Calculated properties

| formula | space group | system | theory | remark | result |
|---|---|---|---|---|---|
| TaMoRh2 | P4/mmm | external pressure of 2.5 GPa | DFT-r2SCAN | - | density of states within about 0.4 eV of the Fermi level 0.671 states/eV per atom |
| ordered Cd0.125Hg0.875Te | C2/m | external pressure of 2 GPa | DFT-r2SCAN | - | density of states within about 0.4 eV of the Fermi level 0.449 states/eV per atom |
| WPO4F | C2/c | +2% (001) biaxial strain | r2SCAN-L | - | density of states within about 0.4 eV of the Fermi level 0.714 states/eV per atom |
| Ta3WAl12 | Immm | +2% (001) biaxial strain | DFT-r2SCAN | - | density of states within about 0.4 eV of the Fermi level 0.265 states/eV per atom; energy relative to the unstrained cell 13.47 meV/atom; mean in-plane stress, positive in tension 6.738 GPa |
| Ni5AgIn9 | P31m | - | AM05 | - | density of states within about 0.4 eV of the Fermi level 0.310 states/eV per atom |
| CaMg5AlGa | C2/c | - | DFT (LDA) | - | density of states within about 0.4 eV of the Fermi level 0.365 states/eV per atom |
| Mg8Pd2Ag4SnSi | C2/m | - | DFT-r2SCAN | - | density of states within about 0.4 eV of the Fermi level 0.271 states/eV per atom |
| WV2CN2 | Fmmm | on the lattice of CrV2CN2 | DFT-r2SCAN | - | density of states within about 0.4 eV of the Fermi level 0.682 states/eV per atom |
| V2Sn3Se10 | P-3m1 | external pressure of 4 GPa | rVV10 | - | density of states within about 0.4 eV of the Fermi level 0.458 states/eV per atom; spin polarisation near the Fermi level 65.75 %; largest spin moment on one atom 1.406 μB |
| La2PdPtGa2N2 | P21/m | - | DFT-r2SCAN | - | density of states within about 0.4 eV of the Fermi level 0.322 states/eV per atom |
| Sc4SbS2 | Cmcm | -1.5% biaxial strain in the (001) plane | DFT-HSE06 | - | density of states within about 0.4 eV of the Fermi level 0.392 states/eV per atom; energy relative to the unstrained cell 4.278 meV/atom; mean in-plane stress, positive in tension -2.342 GPa |
| ordered PdCoSi0.75Ge0.25 | I4mm | constrained to the Pd4Pt4Si3Ge lattice | DFT-HSE06 | - | density of states within about 0.4 eV of the Fermi level 0.355 states/eV per atom; spin polarisation near the Fermi level -13.46 %; largest spin moment on one atom 1.671 μB |
| Sc3Ti5P8 | R-3m | - | DFT (LDA) | - | density of states within about 0.4 eV of the Fermi level 0.528 states/eV per atom |
| Ir2Ni2Cu2AlGa5 | I4mm | at 8 GPa | DFT-PBEsol | - | density of states within about 0.4 eV of the Fermi level 0.292 states/eV per atom |
| Hf3Zr3Ru4Ir2 | P4/mmm | - | DFT (LDA) | - | density of states within about 0.4 eV of the Fermi level 0.608 states/eV per atom |
| Y3TiCo8 | R3m | external pressure of 5 GPa | OFR2 | doubtful: the average over energy may be far from the value at the Fermi level itself, and can even change the other way | density of states within about 0.4 eV of the Fermi level 1.030 states/eV per atom |
| Pt10FeNi | P2/m | - | DFT-r2SCAN | not the ground state; doubtful | density of states within about 0.4 eV of the Fermi level 0.817 states/eV per atom; largest spin moment on one atom 3.584 μB |
| Cu3AuAg2Zn8 | Pm | external pressure of 10 GPa | OFR2 | doubtful: the cell's symmetry or starting geometry may have kept it from a lower structure | density of states within about 0.4 eV of the Fermi level 0.219 states/eV per atom |
| ZrFeOs2B2 | Cmmm | parallel spin configuration | DFT (LDA) | - | density of states within about 0.4 eV of the Fermi level 0.742 states/eV per atom; spin polarisation near the Fermi level -17.78 %; largest spin moment on one atom 1.118 μB |
| MnPt9Au2 | P4/mmm | +0.75% (100) biaxial strain | OFR2 | - | density of states within about 0.4 eV of the Fermi level 0.932 states/eV per atom; spin polarisation near the Fermi level 5.88 %; largest spin moment on one atom 3.840 μB |
| TaMo15 | Pm-3m | - | MS1 | - | density of states within about 0.4 eV of the Fermi level 0.568 states/eV per atom |
| ordered Sn1.5Si1.5C4 | R3m | external pressure of 6 GPa | GAM | - | density of states within about 0.4 eV of the Fermi level 0.035 states/eV per atom |
| ZrSnTe10 | Amm2 | at 4 GPa | r2SCAN+rVV10 | - | density of states within about 0.4 eV of the Fermi level 0.342 states/eV per atom |
| Hf3SnSe7Te | P3m1 | +1.6% (0001) biaxial strain | DFT (LDA) | doubtful: the average over energy may be far from the value at the Fermi level itself, and can even change the other way | density of states within about 0.4 eV of the Fermi level 0.166 states/eV per atom |